Computed values

1. (100) Ruddlesden-Popper Sr<sub>2</sub>TiO<sub>4</sub> surface, 3.9 Å thin film: SevenNet-0 (machine-learned potential) surface energy 0.7 J/m²
2. (100) MgLaSn surface [P4/nmm], 18.4 Å thin film: HISS (remark: doubtful: it includes the strain energy of another functional's geometry) surface energy 1.0 J/m²
3. (110) SnPtS<sub>2</sub>Te<sub>2</sub> surface [Imm2], 10.8 Å thin film: PET-OMat-S (machine-learned potential) surface energy 0.4 J/m²
4. (100) Pt<sub>4</sub>Pd<sub>3</sub> surface [Immm], 5.5 Å thin film: PBEsol surface energy 2.2 J/m²
5. (100) IrSi surface [P2<sub>1</sub>/c], 8.4 Å thin film: MACE-MPA-0 (machine-learned potential) surface energy 1.7 J/m²
6. (110) Zr<sub>5</sub>Rh<sub>4</sub>Cu surface [P4/mmm], 4.6 Å thin film: HISS (remark: doubtful: it includes the strain energy of another functional's geometry) surface energy 1.5 J/m²
7. (101) TaPt<sub>4</sub> surface [I4/m], 13.3 Å thin film: OFR2 (remark: doubtful: it includes the strain energy of another functional's geometry) surface energy 2.4 J/m²
8. (010) KTlCdSnTe<sub>4</sub> surface [I222], 12.6 Å thin film: r2SCAN surface energy 0.2 J/m²
9. (111) Ni<sub>6</sub>Zn<sub>2</sub>N surface [Fm-3m], 12.5 Å thin film: HSE06 (remark: doubtful: it includes the strain energy of another functional's geometry) surface energy 1.8 J/m²
10. (11-20) WCo surface [R-3m], 8.0 Å thin film: PBEsol surface energy 2.8 J/m²
11. (100) Ti<sub>8</sub>In surface [I4/mmm], 4.4 Å thin film: MACE-MPA-0 (machine-learned potential) surface energy 2.0 J/m²
12. (100) ScRhSi<sub>3</sub> surface [Cmmm], 5.9 Å thin film: HSE12s (remark: doubtful: it includes the strain energy of another functional's geometry) surface energy 1.7 J/m²
13. Sr6ZnBi2 [P-62m], (10-10) surface, 22.9 Å film: LDA (remark: doubtful: it includes the strain energy of another functional's geometry) surface energy 0.6 J/m²
14. (001) B19 VPt surface, 14.2 Å thin film: BEEF-vdW (remark: doubtful: it includes the strain energy of another functional's geometry) surface energy 1.9 J/m²
15. (100) PtNi<sub>8</sub> surface [I4/mmm], 15.0 Å thin film: PET-OMat-S (machine-learned potential) surface energy 2.3 J/m²
16. (100) LaAgOSe surface [P4/nmm], 6.1 Å thin film: HSE06 surface energy 0.9 J/m²